Calculated properties

| Compound | Case | Method | Remark | 2D elastic constant C11 of one layer [N/m] | 2D elastic constant C12 of one layer [N/m] |
|---|---|---|---|---|---|
| R-stacked bilayer H-MoTe2 along the AbA BcB → AbA CaC sliding path | compressive normal stress of 4 GPa across the layers, letters run bottom to top, capital letters denote anions | r2SCAN+rVV10 | not checked against measurements | 90.9 | 20.8 |
| α-In2Se3 bilayer with outward-facing fourfold-coordinated sides along the AbBcA BaCcB → AbBcA CbAaC sliding path | with -1% biaxial strain applied, stacking notation starts at the bottom, capitals mark anions | optB86b-vdW | not checked against measurements | 70.9 | 30.1 |
| parallel bilayer InSe sliding from the AbbA BccB to the AbbA CaaC configuration | compressive normal stress of 4 GPa across the layers, letters run bottom to top, capital letters denote anions | r2SCAN+rVV10 | not checked against measurements | 59.9 | 17.5 |
| ZrSe2 bilayer with antiparallel layers shifting laterally from AbC AcB to AbC BaC stacking order | compressive normal stress of 4 GPa across the layers, letters run bottom to top, capital letters denote anions | r2SCAN+rVV10 | not checked against measurements | 72.7 | 13.8 |
| a parallel bilayer of BN sliding from Ab Bc to Ab Ca stacking | at +1% biaxial strain, sites lettered from the bottom, anions in capitals | LDA | not checked against measurements | 280.6 | 58.6 |
| PtS2 bilayer with antiparallel layers shifting laterally from AbC AcB to AbC BaC stacking order | compressive normal stress of 1 GPa across the layers, letters run bottom to top, capital letters denote anions | r2SCAN+rVV10 | not checked against measurements | 96.4 | 26.7 |
| PtSe2 bilayer with antiparallel layers shifting laterally from AbC AcB to AbC BaC stacking order | with +4% biaxial strain applied, stacking notation starts at the bottom, capitals mark anions | LDA | not checked against measurements | 67.8 | 10.8 |